Computed values

Q: What does rVV10 give for ZrSn2Se6 (R-3) (on the lattice of TiSn2Se6)?
A: The computed band gap is 0.00 eV.

Task: estimate the HISS result for NiTaO<sub>4</sub> (F222, no. 22) (with the lattice vectors of FeTaO<sub>4</sub>) (remark: doubtful).
Answer: computed band gap 1.65 eV

Q: What does HSE06 give for CaNiLiGa (R3m) (on the lattice of SrNiLiGa)?
A: The computed band gap is 0.00 eV.

Task: estimate the HSE06 result for ordered Mg<sub>0.4</sub>Zn<sub>0.6</sub>O (I-4m2, no. 119) (under biaxial strain of -1% in the (001) plane).
Answer: computed band gap 3.11 eV
In experiments on Mg0.4Zn0.6O (alloy, wurtzite, P63mc), the optical gap is 4.35 eV (film, 298 K, approximate, excitonic absorption edge, barrier layers, optical transmittance).

Task: estimate the HSE06 result for YSc<sub>3</sub>Al<sub>2</sub>N<sub>6</sub> (P2/m, no. 10).
Answer: computed band gap 1.39 eV

Task: estimate the PBEsol+D3 result for LiH<sub>3</sub>O<sub>2</sub> (C2/m, no. 12).
Answer: computed band gap 5.05 eV

Q: What does DD-r2SCANH give for Zn2SiO4 (P-3m1)?
A: The computed band gap is 5.95 eV.
Experimentally, Zn2SiO4 (willemite, R-3) has a band gap of 5.4 eV.

Q: What does LDA give for lanthanum dibromide (R3m, no. 160) ((0001) in-plane biaxial strain of +2.4%, no out-of-plane cell relaxation)?
A: The computed band gap is 0.00 eV.